We ran r2SCAN meta-GGA on Cs3 F8 Te1 (No. 121) and found that its NN Te–F separation is 2.07 Å and its NN Cs–F separation is 2.93 Å.
When Pd14 Sc1 Te1 (No. 123) is calculated with r2SCAN meta-GGA, the Pd–Pd nearest-neighbor distance is 2.78 Å, the NN Sc–Pd separation is 2.79 Å and the NN Pd–Te separation is 2.80 Å.
We ran r2SCAN+rVV10 on Ag1 Au1 S2 Te2 (No. 13) and found that its NN Au–S separation is 2.40 Å, its NN Te–S separation is 2.45 Å and its NN Ag–S separation is 2.67 Å.
When YAu5 (P-62m) is calculated with r2SCAN meta-GGA, the Au–Au nearest-neighbor distance is 2.96 Å and the NN Y–Au separation is 2.97 Å.
When TlNpGeO5 (C2/c) is calculated with r2SCAN meta-GGA, the NN Ge–O separation is 1.77 Å, the NN Np–O separation is 2.07 Å and the NN Tl–O separation is 2.68 Å.
We ran r2SCAN+U+rVV10 on Cs2NaCrI6 (P-3m1) and found that its NN Cr–I separation is 2.78 Å, its NN Na–I separation is 3.06 Å and its NN Cs–I separation is 4.02 Å.
When BaSiO3 (P-1) is calculated with r2SCAN meta-GGA, the NN Si–O separation is 1.60 Å and the NN Ba–O separation is 2.59 Å.
When I3 La3 N2 (No. 63) is calculated with r2SCAN+rVV10, the NN La–N separation is 2.33 Å and the NN La–I separation is 3.19 Å.
We ran r2SCAN meta-GGA on Rb2KRhF6 (Fm-3m) and found that its NN Rh–F separation is 1.98 Å, its NN K–F separation is 2.47 Å and its NN Rb–F separation is 3.16 Å.
When Co4 Y5 Zr4 (No. 87) is calculated with r2SCAN meta-GGA, the NN Zr–Co separation is 2.60 Å and the NN Y–Co separation is 2.88 Å.
We ran r2SCAN+U on Cl12 K5 U2 (No. 12) and found that its NN U–Cl separation is 2.73 Å and its NN K–Cl separation is 3.04 Å.
We ran r2SCAN meta-GGA on Ag1 Mg2 Pd6 (No. 136) and found that its NN Mg–Pd separation is 2.73 Å and its NN Pd–Ag separation is 2.76 Å.
When C1 Nb4 Zn2 (No. 227) is calculated with r2SCAN meta-GGA, the NN Nb–C separation is 2.24 Å and the NN Nb–Zn separation is 2.61 Å.
When Y3Mg2TiS8 (R-3m) is calculated with r2SCAN meta-GGA, the NN Mg–S separation is 2.43 Å, the NN Ti–S separation is 2.56 Å and the NN Y–S separation is 2.69 Å.
When Co3 Sc2 Zr2 (No. 199) is calculated with r2SCAN meta-GGA, the NN Sc–Co separation is 2.50 Å and the NN Zr–Co separation is 2.62 Å.
We ran r2SCAN meta-GGA on C1 Ga1 Ta2 (No. 166) and found that its NN Ta–C separation is 2.17 Å and its NN Ta–Ga separation is 2.85 Å.
When Dy1 Mn2 Si2 (No. 139) is calculated with r2SCAN meta-GGA, the NN Mn–Si separation is 2.38 Å and the NN Dy–Si separation is 3.00 Å.
We ran r2SCAN meta-GGA on Ba3Sr5 (Cmmm) and found that its NN Ba–Sr separation is 4.24 Å and its Sr–Sr nearest-neighbor distance is 4.26 Å.
We ran r2SCAN meta-GGA on Cr1 Si4 V1 (No. 12) and found that its NN Cr–Si separation is 2.49 Å, its Si–Si nearest-neighbor distance is 2.49 Å and its NN V–Si separation is 2.53 Å.
We ran r2SCAN+rVV10 on Ag1 Cl6 Rb2 Yb1 (No. 225) and found that its NN Yb–Cl separation is 2.58 Å, its NN Ag–Cl separation is 2.65 Å and its NN Rb–Cl separation is 3.70 Å.
When Pt3Sn4 (C2/m) is calculated with r2SCAN meta-GGA, the NN Pt–Sn separation is 2.64 Å.
When ScTiAg4Al2 (P4/mmm) is calculated with r2SCAN meta-GGA, the NN Ag–Al separation is 2.78 Å, the NN Ti–Ag separation is 2.78 Å and the NN Sc–Ag separation is 2.84 Å.
We ran r2SCAN+U on Li4 O6 Sc1 U1 (No. 5) and found that its NN Li–O separation is 2.09 Å, its NN Sc–O separation is 2.10 Å and its NN U–O separation is 2.11 Å.
When Mo3 Ta3 W2 (No. 71) is calculated with r2SCAN meta-GGA, the NN W–Mo separation is 2.69 Å and the NN Ta–Mo separation is 2.77 Å.